Calculated properties

| Formula | Symmetry | System | Functional | Remark | Ionization potential (IP) [eV] |
|---|---|---|---|---|---|
| ScCuSe2 | - | (110)-oriented slab, about 11 Å thick (on the ordered crystal's own axes) | LDA | - | 5.36 |
| BeTl2SiTe4 | - | (100)-oriented slab, about 8 Å thick (on the ordered crystal's own axes), with S for the outermost Te | r2SCAN | - | 5.98 |
| NaRuBi2O6 | P21/c | (001) surface, 4.0 Å film | HSE06 | not the ground state | 5.29 |
| MgZn2S2Te | Imm2 | (100) surface, 10.0 Å film | HSE06 | - | 5.70 |
| tetragonal MgZn2SSe2(100) | #119 | 4.0 Å film | PBEsol | - | 5.99 |
| SbS2 | - | Se(S) defect (next to 1 Sb) in a sheet, 1 in 20 | LDA | doubtful: the cells may differ in a second way, such as a distortion that only some of them made, so their differences needn't come from the stated change | 5.17 |
| rhombohedral ordered Cd0.8Zn0.2S0.8Se0.2(11-20) | #160 | 4.1 Å film | HSE06 | - | 6.56 |
| K2NiF4-type Ca2SiO4(001) | - | 17.4 Å film | r2SCAN | - | 4.07 |